Task: estimate the ωB97X-D3(BJ) result for the product complex of the gas-phase ligand exchange Rh(hfac)(CO)2 + AlH(CH3)2 → RhH(CO)2 + Al(hfac)(CH3)2 (singlet; hfac: hexafluoroacetylacetonate).
Answer: Al-O internuclear distance for the bond formed in going from reactants to products 1.88 Å and Mayer bond order of the Al–O bond formed in the reaction 1.29